Computed values

DFT-PBEsol predicts that monoclinic TiPtO4 (P2/m, #10) has a bulk modulus B0 of 248 GPa.

DFT-r2SCAN gives rhombohedral Au3TaS3Te (R3m, #160) a bulk modulus B0 of 35 GPa.